First-principles data

| crystal | case | functional | remark | result |
|---|---|---|---|---|
| bare Mo(110) slab | reaction HfCl4 → HfCl3* + Cl* at a full inhibitor layer of butanethiol (bound by BuSH → C4H9S* + ½ H2; 5.9 per nm²), cell footprint 1.54 nm², gas pressure set to 10 Pa | transition-state theory on rev-vdW-DF2//r2SCAN+rVV10 | not checked against measurements; from a constrained structure, not a true saddle; the inhibitors move aside, over an unknown barrier; the top may be a constrained point on the way into the layer; with estimated vibrations | log10 of the rate constant of the reaction from the adsorbed state in s⁻¹ (250 °C) -21.0 |
| [Ag(OH)(H2O)] in water | singlet state, linear geometry | B3LYP-D4/C-PCM with no outer waters | - | highest harmonic wavenumber 3814 cm-1 |
| Al(111) (clean surface) | reacted WF6 (split into F5W (on Al) and F (on Al)), surface coverage 0.91 nm⁻² | r2SCAN on r2SCAN+rVV10 geometries | other products may be lower | work function with the adsorbate 5.22 eV |
| gaseous P(tBu) | name: (tert-butyl)phosphorus | binary-encounter-Bethe (BEB) theory on Hartree-Fock orbitals with an ωB97M-V threshold | not checked against measurements | total electron-impact ionization cross section at 70 eV 14.4 Å²; total electron-impact ionization cross section at 100 eV 13.8 Å²; total electron-impact ionization cross section at 200 eV 10.7 Å²; total electron-impact ionization cross section at 500 eV 6.12 Å²; total electron-impact ionization cross section at 1000 eV 3.68 Å² |